DFT results

bare amorphous Al<sub>2</sub>O<sub>3</sub> surface, ligand transfer O* + SO2Cl2 → O-SO2Cl* + Cl*, which hands Cl to a top Al atom (originally bonded to 3 O), 1.11 nm² surface cell by r2SCAN+rVV10 (remark: one patch of a glass that a learned potential made) => interatomic Cl-Al distance in the activated complex (bond made by the reaction) 2.56 Å, interatomic S-O distance in the activated complex (bond made by the reaction) 2.37 Å, S-Cl separation at the saddle point (bond broken in the reaction) 2.16 Å, lower bound on the imaginary frequency of the first-order saddle point 102 1/cm
α-AlF<sub>3</sub>(01-12) carrying one AlF<sub>3</sub> adspecies, ligand transfer F* + SiCl(CH3)3 → Cl* + SiF(CH3)3, which hands Cl to the added Al atom (originally bonded to 5 F), 1.92 nm² surface cell by r2SCAN+rVV10 => interatomic Cl-Al distance in the activated complex (bond made by the reaction) 2.27 Å, interatomic Si-F distance in the activated complex (bond made by the reaction) 1.95 Å, Si-Cl separation at the saddle point (bond broken in the reaction) 2.53 Å, F-Al separation at the saddle point (bond broken in the reaction) 1.79 Å, lower bound on the imaginary frequency of the first-order saddle point 109 1/cm